Simulation summary

B2 cobalt aluminide, Au dopant on an Al site, 1 in every 16 substituted / PBEsol / substitutional energy: 2.27 eV
NaScIn2Cl6 (R3), Br dopant on a Cl site (next to 1 Na and 1 Sc), 1 in every 18 substituted / LDA (remark: doubtful: it includes the strain energy of another functional's geometry) / substitutional energy: 0.35 eV
K4Cu2SbBi (Amm2), Se dopant on a Sb site, 1 in every 4 substituted / PBEsol+D3(BJ) (remark: doubtful: it includes the strain energy of another functional's geometry) / substitutional energy: -0.83 eV
lautite (CuAsS), N dopant on a S site, 1 in every 8 substituted / r2SCAN / substitutional energy: 1.97 eV